{"compound": "Sc4Ir7Si6", "space_group": "Im-3m, no. 229", "system": "r2SCAN structure", "method": "r2SCAN with spin–orbit coupling", "ballistic conductance per unit area across the (001) plane [×10¹⁵ S/m²]": 0.283, "ballistic conductance per unit area across the (110) plane [×10¹⁵ S/m²]": 0.304, "ballistic conductance per unit area across the (111) plane [×10¹⁵ S/m²]": 0.309}